DFT results

compound, system, theory, remark, result
bare (111)-oriented iridium surface, "Zn atom (in CH3Zn; bonded to C, and to 3 Ir of the surface) of reacted ZnMe2 (split into CH3Zn (on Ir) and CH3 (on Ir)), coverage 0.98 per nm²", r²SCAN ΔSCF on r²SCAN+rVV10 geometries, "its lab check passed, but had no case like this; its calibration, in a metal, may not carry over; other products may be lower", zinc 2p3/2 electron binding energy below the Fermi level after calibration against a single experimental peak 1020.74 eV
amorphous InGaZnO4 with 6.9 OH per nm², "surface Zn atom (bonded to 5 O; 1.3 Å below the adsorbate-free surface's top heavy atom) beside the adsorbed product of the step O-H* + O-GaMe2* → (O)2GaMe* + CH4 (earlier: GaMe3 binds at O-H and loses Me as CH4), coverage 0.86 per nm²", PBEsol ΔSCF on r²SCAN+rVV10 geometries, "its lab check passed, but had no case like this; one small patch, and a learned potential made the glass; the surface is metastable, as it has a lower form; its calibration, in a metal, may not carry over; the product may have lower forms", "Zn 2p3/2 binding energy (referenced to the vacuum level of the adsorbate-free surface, calibrated to one measured line) 1025.92 eV"
"ZnO(10-10) (wurtzite, clean surface)", "surface Zn atom (bonded to 3 O, and to N of the adsorbate; 0.1 Å above the adsorbate-free surface's top heavy atom) beside the adsorbed product of the step SiMe3(NMe2) → SiMe3* + NMe2*, coverage 0.75 per nm²", HSE06 ΔSCF on r²SCAN+rVV10 geometries, "its lab check passed, but had no case like this; its calibration, in a metal, may not carry over; the product may have lower forms", "Zn 2p3/2 binding energy (referenced to the vacuum level of the adsorbate-free surface, calibrated to one measured line) 1026.06 eV"
hydroxyl-covered (0001) face of alpha-Al2O3 bearing 15.3 bridged OH groups per square nanometre, "Zn atom (in C2H5Zn; bonded to C, and to 3 O of the surface) of the adsorbed product of the step O-H* + ZnEt2 → O-ZnEt* + C2H6, coverage 0.73 per nm²", PBEsol ΔSCF on r²SCAN+rVV10 geometries, "its lab check passed, but had no case like this; its calibration, in a metal, may not carry over; the product may have lower forms", "Zn 2p3/2 binding energy (referenced to the vacuum level of the adsorbate-free surface, calibrated to one measured line) 1025.55 eV"
amorphous HfO2 film on amorphous In3GaZn2O8, mean line of the regular Zn atoms inside the amorphous In3GaZn2O8 in a stack, HSE06 ΔSCF, one small model of the interface, "Zn 2p3/2 photoelectron binding energy Eb (from the a-In3GaZn2O8 valence-band top, scale anchored to one experimental line) 1019.09 eV"
bare Cu(111), "Zn atom (bonded to 2 Cl, and to 3 Cu of the surface) of intact adsorbed ZnCl2, coverage 1.14 per nm²", RPBE ΔSCF on r²SCAN+rVV10 geometries, "its lab check passed, but had no case like this; its calibration, in a metal, may not carry over; at best metastable, as a reacted form is lower", zinc 2p3/2 electron binding energy below the Fermi level after calibration against a single experimental peak 1021.58 eV
"hydroxylated monoclinic HfO2(-111), with 2.3 terminal OH and 2.3 bridging OH per nm²", "Zn atom (in C2H5Zn; bonded to C, and to 2 O of the surface) of the adsorbed product of the step O-H* + ZnEt2 → O-ZnEt* + C2H6, coverage 0.76 per nm²", r²SCAN ΔSCF on r²SCAN+rVV10 geometries, "its lab check passed, but had no case like this; its calibration, in a metal, may not carry over; the product may have lower forms", "Zn 2p3/2 binding energy (referenced to the vacuum level of the adsorbate-free surface, calibrated to one measured line) 1026.84 eV"
gaseous bis(acetylacetonato)zinc (Zn(acac)2), "Zn atom (bonded to 4 O), isolated molecule", PBEsol ΔSCF on r²SCAN+rVV10 geometries, "its lab check passed, but lacked some of these elements; its calibration, in a metal, may not carry over", "EB(Zn 2p3/2) (E_vac = 0, calibrated to one experimental line) 1027.05 eV"